trigonal C2 Sc1 Te2 Y3 (space group P3m1, trigonal)
functional: LDA
near-Fermi-level density of states (DOS, window half-width ≈ 0.2 eV): 0.197 states/eV per atom

Ag2SiSe3 (space group Imm2)
functional: AM05
near-Fermi-level density of states (DOS, window half-width ≈ 0.2 eV): 0.072 states/eV per atom

rhombohedral sodium rhodium chloride NaRhCl$_6$ (space group R-3, rhombohedral)
functional: WC
near-Fermi-level density of states (DOS, window half-width ≈ 0.2 eV): 0.876 states/eV per atom
G$_H$: 7.84 GPa
E$_{Hill}$: 21.23 GPa
elastic tensor component C$_{11}$: 37.62 GPa
elastic tensor component C$_{12}$: 17.49 GPa
elastic tensor component C$_{13}$: 15.76 GPa

trigonal intermetallic CaScCu$_2$Al$_2$ (space group P-3m1, trigonal)
functional: LAK
near-Fermi-level density of states (DOS, window half-width ≈ 0.2 eV): 0.429 states/eV per atom

trigonal C2 Ge2 Ti3 V1 (space group P3m1, trigonal)
functional: MS1
near-Fermi-level density of states (DOS, window half-width ≈ 0.2 eV): 0.565 states/eV per atom

tetragonal titanium germanide TiGe$_3$ (space group I4/mmm, tetragonal), in the TiGa$_3$ lattice
functional: LDA
near-Fermi-level density of states (DOS, window half-width ≈ 0.2 eV): 0.559 states/eV per atom
average band velocity magnitude at E$_F$: 4.666 10⁵ m/s

tetragonal lead iron niobium oxide Pb$_2$FeNbO$_6$ (space group P4/mmm, tetragonal)
functional: r²SCAN
near-Fermi-level density of states (DOS, window half-width ≈ 0.2 eV): 0.115 states/eV per atom
DOS spin polarization near E$_F$: -59.27 %
maximum spin magnetic moment on a single atom: 3.992 μB
observed: PbFe0.5Nb0.5O3 (alloy, rhombohedral perovskite, R3): ordered moment 0.8 μB (polycrystal, for Fe, 77 K, neutron diffraction)

hexagonal intermetallic CuZnGa (space group P-62m, hexagonal), in the IrZnGa lattice
functional: r²SCAN
remark: doubtful
near-Fermi-level density of states (DOS, window half-width ≈ 0.2 eV): 0.241 states/eV per atom

Pt3Hg2 (space group P-3m1)
functional: LAK
near-Fermi-level density of states (DOS, window half-width ≈ 0.2 eV): 0.596 states/eV per atom

cubic intermetallic PdAl (space group P2$_1$3, cubic), biaxially strained by +2% in the (001) plane
functional: GGA-PBEsol
near-Fermi-level density of states (DOS, window half-width ≈ 0.2 eV): 0.265 states/eV per atom
energy difference ΔE with respect to the unstrained lattice: 9.394 meV atom⁻¹
mean in-plane stress (negative in compression): 5.178 GPa

tetragonal palladium selenide Pd$_4$Se (space group P-42$_1$c, tetragonal), ε_[001] = +3.6%, uniaxial
functional: LAK
near-Fermi-level density of states (DOS, window half-width ≈ 0.2 eV): 0.467 states/eV per atom

WTi4 (space group C2/m)
functional: GGA-PBEsol
near-Fermi-level density of states (DOS, window half-width ≈ 0.2 eV): 1.421 states/eV per atom
G$_H$: 50.06 GPa
E$_{Hill}$: 133.7 GPa
Poisson's ratio ν$_H$ in the Hill approximation: 0.335
isotropic aggregate V$_P$: 5.128 km/s
v$_t$ (polycrystal): 2.553 km/s

tetragonal intermetallic Pd$_4$Ni (space group I4/mmm, tetragonal), ε_[110] = -1%, uniaxial
functional: r²SCAN-L
near-Fermi-level density of states (DOS, window half-width ≈ 0.2 eV): 1.266 states/eV per atom
DOS spin polarization near E$_F$: -46.38 %
maximum spin magnetic moment on a single atom: 0.948 μB

tetragonal hafnium tungsten boride Hf$_2$WB$_2$ (space group P4/mbm, tetragonal)
functional: PBEsol+SOC
near-Fermi-level density of states (DOS, window half-width ≈ 0.2 eV): 0.472 states/eV per atom

orthorhombic intermetallic MgSc$_2$Ta (space group Cmmm, orthorhombic)
functional: HSE12s
remark: doubtful: it relaxed to a cell whose proportions differ from the given one's by over 8%
near-Fermi-level density of states (DOS, window half-width ≈ 0.2 eV): 0.857 states/eV per atom
average band velocity magnitude at E$_F$: 2.776 10⁵ m/s

La2Rh4NiPdB2 (space group I4/mmm), -1.5% uniaxial strain along [001]
functional: optB86b-vdW
near-Fermi-level density of states (DOS, window half-width ≈ 0.2 eV): 0.161 states/eV per atom